Calculated properties

crystal, symmetry, theory, shear modulus G [GPa], Young's modulus of elasticity [GPa]
Ge3Y5, P63/mcm, r2SCAN meta-GGA, 55, 133
Br2HSc, Immm, r2SCAN meta-GGA, 11, 27
BTa4Zn, P4/mcc, r2SCAN meta-GGA, 129, 323
Fe2VSi, Fm-3m, r2SCAN meta-GGA, 131, 325
ErGe2Mn2, I4/mmm, r2SCAN meta-GGA, 50, 125
BaFe2O4, Cmc21, r2SCAN+U, 32, 85
Ge3LaNb, P63/mmc, r2SCAN meta-GGA, 68, 168
KPRu, P4/nmm, r2SCAN+rVV10, 15, 36
FeInLa3S7, P63, r2SCAN meta-GGA, 25, 65
B2RuV2, Cmmm, r2SCAN meta-GGA, 211, 511
LiNiSn, Pnma, r2SCAN meta-GGA, 28, 71
ordered ZnTe0.5Se0.5, P-4m2, r2SCAN meta-GGA, 27, 70